When holes in Sr2ZnAsN in P21/m is calculated with HSE06 + spin-orbit coupling, the maximum power factor divided by relaxation time at 300 K is 8.2 ×10¹⁰ W/(m K² s), the maximum power factor divided by relaxation time at 600 K is 22 ×10¹⁰ W/(m K² s) and the maximum power factor divided by relaxation time at 900 K is 34 ×10¹⁰ W/(m K² s).

When hole-type charge carriers in thallium(III) selenide in C2/c is calculated with r2SCAN + spin-orbit coupling (remark: The undoped crystal's own electrons and holes change the coefficient by 10 μV/K or more up to 10¹⁸ per cm³ at 600 K and up to 10¹⁹ at 900 K, and the second set's often at heavier doping and lower temperature too. Those values, of which some even have their sign reversed, hang on the gap, and on giving electrons and holes the same relaxation time. r2SCAN usually makes a gap too narrow. HSE06 gives these bands a gap of 0.97 eV), the maximum power factor divided by relaxation time at 300 K is 15 ×10¹⁰ W/(m K² s), the maximum power factor divided by relaxation time at 600 K is 38 ×10¹⁰ W/(m K² s) and the maximum power factor divided by relaxation time at 900 K is 52 ×10¹⁰ W/(m K² s).